Simulation summary

At the BLYP level, Mg$_{2}$V$_{2}$O$_{7}$ (magnesium pyrovanadate) (space group C2/m, No. 12) (remark: doubtful: it includes the strain energy of another functional's geometry) shows a ΔE$_{f}$ of -2.73 eV per atom. Measurements on Mg2V2O7 (phase not stated) find a formation enthalpy of -2836 kJ/mol (298 K).
According to PBEsol, Al6AsP2Sb3 (space group C2/m) has a ΔE$_{f}$ of -0.15 eV per atom.
At the LAK level, Y$_{2}$SiTe (space group I4$_{1}$/amd, No. 141) (remark: doubtful: it includes the strain energy of another functional's geometry) shows a ΔE$_{f}$ of -1.11 eV per atom.
According to LDA, Mg$_{4}$CdSSe$_{4}$ (space group Imm2, No. 44) (remark: doubtful: it includes the strain energy of another functional's geometry) has a ΔE$_{f}$ of -1.13 eV per atom.
According to PET-OMat-S (machine-learned potential), AgIn$_{2}$Sn (space group P4mm, No. 99) has a ΔE$_{f}$ of 0.00 eV per atom.
According to LDA, Cd2MnI6 (space group P-31m) has a ΔE$_{f}$ of -0.87 eV per atom.
At the r2SCAN level, Na$_{2}$PdO$_{3}$ (space group C2/m, No. 12) shows a ΔE$_{f}$ of -1.25 eV per atom.
According to LDA, TaMo$_{2}$ (space group Cmmm, No. 65) (remark: doubtful: it includes the strain energy of another functional's geometry) has a ΔE$_{f}$ of -0.13 eV per atom.
At the r2SCAN level, Zr$_{2}$Nb$_{2}$CN$_{3}$ (space group Cmmm, No. 65) shows a ΔE$_{f}$ of -1.37 eV per atom.
At the r2SCAN level, chalcopyrite GaAlP$_{2}$ shows a ΔE$_{f}$ of -0.63 eV per atom.
According to PBEsol, Ba$_{2}$Cd$_{3}$Ag (space group R$\bar{3}$m, No. 166) has a ΔE$_{f}$ of -0.25 eV per atom.
At the GAM level, WMoRhRu (space group Pmmm, No. 47) shows a ΔE$_{f}$ of -0.01 eV per atom.
According to r2SCAN, LuRu$_{2}$Ga$_{2}$B (space group P4/mmm, No. 123) has a ΔE$_{f}$ of -0.60 eV per atom.
At the PBEsol level, Mg$_{2}$Cd$_{2}$Se$_{3}$S (space group P1, No. 1) shows a ΔE$_{f}$ of -0.88 eV per atom.
At the optB88-vdW level, Ti$_{3}$S (space group Cmcm, No. 63) (remark: doubtful: it includes the strain energy of another functional's geometry) shows a ΔE$_{f}$ of -0.91 eV per atom.
According to r2SCAN+rVV10, Mo$_{2}$O$_{2}$I$_{7}$Br (space group P1, No. 1) has a ΔE$_{f}$ of -0.91 eV per atom.